{"formula": "bare amorphous HfO2", "case": "reaction [C6H7N]* + HfCl4 → [C6H7N]·HfCl4* at a full inhibitor layer of aniline (bound by aniline → C6H6N* + H*; 1.7 per nm²), 1.19 nm² cell", "xc": "ωB97M-V//r2SCAN+rVV10", "remark": "not checked against measurements; one patch of a glass that a learned potential made", "ΔEr for forming the adsorbed products from the non-interacting reactants [eV]": -1.88, "energy of the separated products relative to the separated reactants [eV]": 1.30}